Computed values

With HSE06, we obtain for CsLiGa2S2Cl4 (P1) a volume of 28.3 Å³/atom. With derived from AMSET without the carriers' screening of phonons (r²SCAN's bands fitted to HSE06's, with spin-orbit coupling), and from the phonons' Boltzmann equation (r²SCAN+rVV10), we obtain for orthorhombic palladium(II) bromide (Pnnm) (temperature: 300) a peak figure of merit with electrons at 600 K for the lattice scaled from 300 K of 0.59. Calculations on tetragonal CaPt2Al2 (I4/mmm) with Eliashberg theory (on r²SCAN's linear response, with PBEsol's spin-orbit correction) yield a Sommerfeld coefficient γ in r2SCAN, with any correction for spin-orbit coupling of 6.10 mJ/(mol K²), a superconducting temperature by anisotropic Eliashberg theory in r2SCAN, with any correction for spin-orbit coupling of 0.0 K, an electron-phonon coupling λ of 0.32, a superconducting temperature by isotropic Eliashberg theory of 0.0 K, a product of λ and the phonons' mean square energy in r2SCAN, with any correction for spin-orbit coupling of 133 meV² and a logarithmic mean energy of the phonons that couple in r2SCAN, with any correction for spin-orbit coupling of 12.8 meV. With r2SCAN, we obtain for Zr2Nb7Pb (R-3m) a net magnetic moment of 0.00 μB/atom.